First-principles data

1. CsSnIBr₂ in P4/mmm, No. 123: DFT-r2SCAN cell volume per atom 43 Å3/atom
2. CuBiO3 in R-3c: DFT-PBE cell volume per atom 14 Å3/atom
3. Ge₂In₂O₅ in P3̄m1, No. 164: DFT (LDA) cell volume per atom 13 Å3/atom
4. ordered Cd₀.₂₅Zn₀.₇₅S₀.₅Te₀.₅ in Cmm2, No. 35, -2% equibiaxial strain in (010): PET-MAD-S 1.6 (machine-learned potential) cell volume per atom 25 Å3/atom